{"compound": "orthorhombic CsNa₂O₆RbTi₂", "space_group": "Amm2, No. 38", "method": "DFT (LDA)", "remark": "doubtful: the cell and its end members may not have kept one structure", "mixing energy relative to CsNaTiO₃ and RbNaTiO₃ in the Cmcm structure [meV/atom]": 1.063}